* CuDy2Ge4O12 (P-1, triclinic): DFT-r2SCAN effective mass of holes at 18° to the bc-plane normal 2.5 m0, hole eff. mass (7° from ab-plane normal) 2.6 m0, effective mass of holes at 16° to the b-axis 23 m0
* Cl5Gd2 (P2_1/m, monoclinic): r2SCAN+rVV10 valence-band hole effective mass at an angle of 3° to a 1.6 m0, b-axis hole effective mass 2.6 m0, hole eff. mass (3° from ab-plane normal) 8.4 m0